DFT results

[r2SCAN meta-GGA] YAl3N4 (space group Cm), Al-site Pd, atomically ordered alloy, substitution at the 2a Wyckoff site, 4 neighbouring N atoms, average site–N distance 1.95 Å (remark: this charge state isn't settled): shortest Pd–N separation, defect charge +1 = 1.95 Å, off-centre displacement of the Pd atom at charge +1 = 0.21 Å, shortest Pd–N separation, defect charge -1 = 2.07 Å, off-centre displacement of the Pd atom at charge -1 = 0.03 Å
[DD-RSH-CAM] Al7BN8 (space group Cm), Pd in an interstitial position, atomically ordered alloy (remark: this charge state isn't settled): shortest Pd–N separation, defect charge +4 = 2.02 Å, shortest Pd–N separation, defect charge +2 = 2.01 Å, shortest Pd–B separation, defect charge +1 = 1.92 Å, shortest Pd–B separation, defect charge 0 = 1.87 Å, shortest Pd–B separation, defect charge -1 = 1.93 Å, shortest Pd–B separation, defect charge -3 = 1.93 Å
[r2SCAN meta-GGA] BN (space group F-43m), Pd on B's site (remark: this charge state isn't settled): shortest Pd–N separation, defect charge +1 = 1.85 Å, off-centre displacement of the Pd atom at charge +1 = 0.00 Å